First-principles data

formula	symmetry	system	functional	remark	result
Ir(111) with 8.8 O per nm² on its terrace	-	etch step *IrO2 + *O → IrO3(g) (the Ir is an adatom, and takes O from the terrace), 1.02 nm² cell	r2SCAN+rVV10	not checked against measurements; its electronic state is in doubt	reaction energy to the adsorbed products, before desorption -0.10 eV; reaction energy with the product kept adsorbed in its lowest-energy geometry found -0.40 eV
HfOF2 in amorphous form	-	reaction Hf* + 4 F* + 2 HCOOH(g) → Hf vacancy + HfF2(HCOO)2(g) + 2 HF(g) at a top Hf atom (originally bonded to 6 F), 1.39 nm² cell	RPBE//r2SCAN+rVV10	r2SCAN+rVV10 missed its lab check on which materials etch; one site of one small amorphous model	energy change of the overall reaction per etched atom 1.55 eV
Sn/β-Mo2N(001) (single adatom, clean surface)	-	-	RPBE	the same calculation in r2SCAN+rVV10 missed its lab check on barriers	lowest hopping diffusion barrier 0.916 eV
3C-GaP	-	gallium monovacancy neighboring a hydrogen interstitial defect, charge 0, spin 1, about C3v symmetry, nucleus: H with 1 P at 1.41 Å, part of the defect, 2.86 Å from the atom with the most spin	PBEsol on HSE06 geometries	-	A_iso(¹H) -0.21 MHz; ¹H anisotropic hyperfine constant b (A∥ = a + 2b) 0.58 MHz; local spin population from Voronoi analysis 0.033 electrons
(-111) surface of monoclinic HfO2, hydroxylated with 2.3 terminal and 2.3 bridging OH plus 2.3 H2O per nm²	-	reaction O-H* + Hf(NEtMe)4 → O-Hf(NEtMe)3* + HNEtMe (first ligand exchange), 1.31 nm² cell	r2SCAN+rVV10	charges from the smooth valence density	transition-state Bader charge of the reacting hydrogen atom 0.60 e; transition-state Bader charge of the reacting hafnium atom 2.43 e; transition-state Bader charge of the reacting nitrogen atom -1.27 e
cubic Al3InAs4	P-43m	indium-site cobalt, an ordered alloy	r2SCAN	this charge state isn't settled	nearest-neighbour Co–As distance, charge state 0 2.37 Å; distance of the Co atom from the lattice site, charge 0 0.01 Å
clean Si(111)-2×2 with adatoms	-	band of the antisymmetric Si-Cl stretch of Cl bonded to Si (one mode per cell) at the reacting site after the step SiH2Cl2(g) → SiHCl2* + H* (at an adatom and the nearest rest atom (bare Si and bare Si)), 1.5 nm² cell	PBEsol	not checked against measurements; the product may have lower forms; rough, from few k-points	IR band intensity per simulation cell (sum over both field directions parallel to the surface) 100 km/mol
HCl_ad → Cl_ad + H_ad on WSi2(112) (tetragonal, Si termination, preadsorbed F at 12.1 nm⁻²)	-	1.24 nm² cell	RPBE//rev-vdW-DF2	the surface itself rearranges; the layer has a lower arrangement that the search missed; the layer rearranges into a higher form than its reference, and a lower one may exist; the search may have missed a lower arrangement of the layer; may include a further rebuilding of the surface; the saddle is mainly another motion than the bond's breaking	energy barrier for the surface reaction from the adsorbed initial state 1.23 eV
hexagonal MoP	P-6m2	free-standing 1.13 nm thick (11-20) film, 7 atomic layers, with 5.6 N atoms/nm² adsorbed in an ordered layer on the top face, 300 K, current along [0001]	PBEsol on rescaled r2SCAN geometries	not checked against measurements; functionals differ widely on its moments; for the clean film: very sensitive to the Fermi level	ballistic conductance normalised by that of the bare film for the same transport direction 1.09
AlAs (110) surface, otherwise clean	-	reaction Ga(CH3)2* → GaCH3* + CH3* (decomposition of an adsorbed fragment; the group's CH3 moves to a surface Al atom that is three or more bonds from its site, and its Ga atom bonds to a surface As atom that is two bonds from its site) at two bonded surface atoms (Al-CH3 and As-Ga(CH3)2), 1.36 nm² cell	transition-state theory on ωB97M-V//r2SCAN+rVV10	r2SCAN+rVV10 missed its lab check on barriers	log₁₀ of the first-order rate constant for barrier crossing at 400 °C, in s⁻¹ 5.8; log₁₀ of the first-order rate constant for barrier crossing at 550 °C, in s⁻¹ 7.1; log₁₀ of the first-order rate constant for barrier crossing at 700 °C, in s⁻¹ 7.9
reaction Ni(tmeda)Cl2* + Al* → Ni(tmeda)Cl* + AlCl* on Al/Ni-terminated NiAl(110) precovered with 12.2 Al per nm²	-	1.64 nm² cell, tmeda: tetramethylethylenediamine	optB88-vdW//rev-vdW-DF2	the same calculation in rev-vdW-DF2 missed its lab check on clean surfaces' barriers; the surface itself rearranges; the clean surface was searched harder than the layer; the clean surface's cell may differ in width	ΔE_TS relative to the clean surface (gas-phase reference for both) -0.53 eV
sublimation of 2 CdBr2(s) to Cd2Br4(g)	-	layered structure, space group R-3m, 1 formula unit per primitive cell	rev-vdW-DF2	this method missed its lab check on differences between like compounds; the volume may be wrong, to judge by measurements; this functional's sublimation energies depend on the pseudopotentials	vibrationless sublimation energy Δ_subE at 0 K 229.1 kJ/mol; subl. enthalpy (298 K) 224.3 kJ/mol